Computed values

We ran r2SCAN+rVV10 on Ge8SiC7 (P3m1) ((0001) biaxial strain, ε = +0.8%) and found that its strain normal to the (0001) plane is -0.121 %.

We ran PBEsol on Co3Ni (R-3m) ((0001) biaxial strain, ε = +3%) and found that its strain normal to the (0001) plane is -1.667 %.

We ran PBEsol on Rb2LiCrI6 (P-3m1) ((0001) biaxial strain, ε = -2.25%) and found that its strain normal to the (0001) plane is 0.636 %.

We ran r2SCAN on Hf3Zr3PtSb2 (P-62m) (+1% biaxial strain in the (0001) plane) and found that its strain normal to the (0001) plane is -0.889 %.

We ran r2SCAN+D3(BJ) on HfTa2S2Se4 (P3m1) ((0001) biaxial strain, ε = +3%) and found that its strain normal to the (0001) plane is -0.683 %.

When TiSnPtS6 (R3) ((0001) biaxial strain, ε = +1%) is calculated with HSE06+D3, the strain normal to the (0001) plane is -0.946 %.

When Hf6PtSn (P-3) ((0001) biaxial strain, ε = +4.5%) is calculated with r2SCAN, the strain normal to the (0001) plane is -3.611 %.

When ScSb3Se6 (R-3m) (+0.5% biaxial strain in the (0001) plane) is calculated with r2SCAN+rVV10, the strain normal to the (0001) plane is -0.454 %.